DFT results

Task: estimate the r²SCAN+D3(BJ) result for a sheet of BiAs3S6 (P21/m) (1 layer).
Answer: calculated minimum vertical band gap 1.162 eV